Formula  Space group  Theory  Remark  ΔH$_f$ [eV per atom]
manganese iron arsenide Mn$_2$FeAs  #216  r²SCAN  doubtful: it includes the strain energy of another functional's geometry  0.1
indium gallium aluminum phosphide InGa$_2$Al$_2$P$_5$  #8  MACE-MPA-0 (machine-learned potential)  -  -0.5
scandium indium zinc selenide ScInZnSe$_3$  #63  r²SCAN  -  -1.2
rubidium silver indium chloride RbAgInCl$_6$  #5  r2SCAN+D3(BJ)-ATM  -  -1.3
intermetallic Pd$_4$AgSn  #12  r²SCAN  -  -0.3
strontium palladium fluoride SrPdF$_6$  #166  r2SCAN+rVV10  -  -2.6
Sb$_2$AsTeS  #12  r2SCAN+D3(BJ)  -  -0.2
magnesium cobalt fluoride Mg$_3$CoF$_8$  #12  LDA  doubtful: it includes the strain energy of another functional's geometry  -3.2